Ag2GaAl2 (P2/m) by HSE06 (remark: doubtful: it includes the strain energy of another functional's geometry) => E$_f$ 0.10 eV/atom
cubic SrCaCdGa (F$\bar{4}$3m, no. 216) by PBEsol => E$_f$ -0.36 eV/atom
monoclinic AlIn$_2$Se$_2$S$_2$ (C2/m, no. 12) by SG4 => E$_f$ -0.57 eV/atom
tetragonal Cu$_5$PdSn$_2$ (I4/mmm, no. 139) by PBEsol => E$_f$ -0.09 eV/atom
monoclinic In$_2$C$_3$ (C2/m, no. 12) by r2SCAN => E$_f$ 0.72 eV/atom
HfTiSe2Te2 (Pm) by r2SCAN+D3(BJ) => E$_f$ -1.15 eV/atom
CaSb2TiO6 (R3) by r2SCAN => E$_f$ -2.30 eV/atom
monoclinic ordered Zr$_{0.5}$Ti$_{0.5}$Se$_2$ (C2/m, no. 12) by rVV10 => E$_f$ -1.18 eV/atom
HfSi (F-43m) by RPA@r2SCAN => E$_f$ 0.59 eV/atom; vs experiment: HfSi (Pnma): formation enthalpy = -142 kJ/mol (298 K)
antifluorite Mg2Ge (Fm-3m) by PET-MAD-S 1.6 (machine-learned potential) => E$_f$ -0.36 eV/atom; vs experiment: formation enthalpy = -115.2 kJ/mol (cubic, 298 K)
orthorhombic ScZrNi$_2$ (Amm2, no. 38) by vdW-DF-cx => E$_f$ -0.49 eV/atom
orthorhombic Pt$_4$AgCu$_5$ (Pmmm, no. 47) by MACE-MPA-0 (machine-learned potential) => E$_f$ -0.10 eV/atom
Nb3Te (Pm-3n) by LAK => E$_f$ -0.19 eV/atom
tetragonal Pd$_3$Al$_2$ (I4/mmm, no. 139) by LDA (remark: doubtful: it includes the strain energy of another functional's geometry) => E$_f$ -0.86 eV/atom
rhombohedral SrAu$_2$Ga (R$\bar{3}$m, no. 166) by PET-OMAD-S (machine-learned potential) => E$_f$ -0.56 eV/atom
tetragonal Mg$_3$Sc$_2$Rh (P4/mmm, no. 123) by AM05 => E$_f$ -0.35 eV/atom
tetragonal KGaPo$_2$ (I4/mcm, no. 140) by r2SCAN => E$_f$ -0.66 eV/atom
Cs2La2ZnCdSe6 (Amm2) by r2SCAN => E$_f$ -1.68 eV/atom
thallium indium disulfide-II by PET-OMAD-S (machine-learned potential) => E$_f$ -0.55 eV/atom
monoclinic Zr$_6$ScGa$_2$N$_3$ (C2/m, no. 12) by r2SCAN+rVV10 => E$_f$ -1.15 eV/atom
tetragonal CoFe$_8$ (I4/mmm, no. 139) by r2SCAN => E$_f$ 0.71 eV/atom
Mg2Pd3Zn (P4/mmm) by HSE06 => E$_f$ -0.82 eV/atom
orthorhombic La$_2$NiGa (Amm2, no. 38) by r2SCAN => E$_f$ -0.44 eV/atom
Zn2HgBeS4 (R3m) by SevenNet-l3i5 (machine-learned potential) => E$_f$ -0.63 eV/atom
hexagonal Ba$_2$Ga$_3$Si (P$\bar{6}$m2, no. 187) by optPBE-vdW => E$_f$ -0.50 eV/atom
orthorhombic NbO$_2$At (Cmcm, no. 63) by PBEsol (remark: doubtful: it includes the strain energy of another functional's geometry) => E$_f$ -2.03 eV/atom
MgTiFe4 (F-43m) by PET-OMat-S (machine-learned potential) => E$_f$ -0.14 eV/atom
cubic Zr$_3$Zn (Pm$\bar{3}$n, no. 223) by LDA => E$_f$ -0.17 eV/atom
MgZnS2 (R3m) by r2SCAN+rVV10 => E$_f$ -1.33 eV/atom
Cs2Na2SeTe (P4mm) by LDA => E$_f$ -1.11 eV/atom
tetragonal MgBeZn$_2$O$_4$ (I$\bar{4}$2m, no. 121) by LDA (remark: doubtful: it includes the strain energy of another functional's geometry) => E$_f$ -2.30 eV/atom
rhombohedral ordered Zr$_{0.5}$Ti$_{1.5}$Mo$_3$Cr (R3m, no. 160) by MACE-MPA-0 (machine-learned potential) => E$_f$ -0.01 eV/atom